DFT results

We ran r2SCAN+U on FeCrV2O8 [C2/m] and found that its density of states effective mass for electrons is 18 mₑ, its effective conduction band density of states (300 K) is 2e+21 cm^-3, its energy separation to the next conduction band of the same spin is 0.02 eV, its m_h is 10 mₑ, its m*_DOS,h is 9.0 mₑ and its effective density of states in the valence band at 300 K is 6.8e+20 cm^-3.

We ran DFT (r2SCAN) on the Mössbauer signal from 121Sb nuclei in RhMgSb [F-43m, #216] and found that its isomer shift at Sb nuclei (InSb standard) is 1.72 mm/s and its quadrupole coupling eQV_zz at the Sb site is 0.00 mm/s.

When ScCuRaSe3 [Cmcm, #63] is calculated with r2SCAN+rVV10, the d_NN(Cu–Se) is 2.42 Å, the d_NN(Sc–Se) is 2.70 Å and the d_NN(Ra–Se) is 3.32 Å.

When IrO3 [R-3c, #167] is calculated with DFT (r2SCAN), the Re ε_r at 633 nm wavelength is -0.51 and the imaginary part of the relative permittivity at 633 nm is 8.2.

We ran DFT (r2SCAN) on Au2GaAl [R3m] and found that its ρλ along the worst axis is 9.96 ×10⁻¹⁶ Ω m².

We ran DFT (r2SCAN) on SnIn5Ca2 [Pbam, #55] and found that its elastic constant C44 is 23.9 GPa, its elastic constant C55 is 23.8 GPa and its elastic constant C66 is 17.7 GPa.

When Al2Ag8Mg [C2/m, #12] is calculated with DFT (r2SCAN), the shear elastic modulus is 30.5 GPa, the elastic modulus (E) is 83.1 GPa, the Poisson ratio is 0.36, the calculated density is 8.43 g/cc, the bulk modulus under hydrostatic loading is 101 GPa and the universal anisotropic index is 3.4.

When D023-ZrGa3 [I4/mmm] is calculated with DFT (r2SCAN), the nearest-neighbour Ga–Ga distance is 2.79 Å and the d_NN(Zr–Ga) is 2.80 Å.